otherwise clean GaP(110) surface, reaction CH3* + H* → CH4(g) (recombinative desorption) at two bonded surface atoms (Ga-CH3 and P-H), 1.25 nm² cell / r²SCAN+rVV10 (remark: not checked against measurements) / E(separated products) − E(initial state): 0.17 eV / reaction energy with the products still adsorbed: -0.02 eV / energy required to desorb the gaseous product: 0.19 eV
monoclinic hafnium dioxide, magnesium–sulfur defect pair (Mg_Hf–S_O), in its lowest form at each charge / HSE06 hybrid DFT (remark: its two charges lie on unlike sites or axes; not checked against measurements) / CTL (+2/0) referenced to the valence band edge, cell volume changed hydrostatically by -1.5%: 2.551 eV / CTL (+2/0) referenced to the valence band edge, cell volume changed hydrostatically by +1.5%: 2.545 eV / defect level E(+2/0) − E_v, (001) biaxial strain of -2%: 2.588 eV / defect level E(+2/0) − E_v, (001) biaxial strain of +2%: 2.535 eV / Fermi level above E_V at which the stable charge state changes between +2 and 0, at +1% strain under uniaxial stress along [100]: 2.476 eV